{"formula": "ordered Zn2Sn0.5Ge0.5O4", "sg": "F-43m", "xc": "rigid-ion Morse (force field)", "atomic volume [Å³ per atom]": 10.7}
{"formula": "Mg6CdZnSe8", "sg": "P4/mmm", "xc": "hybrid DFT (HSE06)", "atomic volume [Å³ per atom]": 20.6}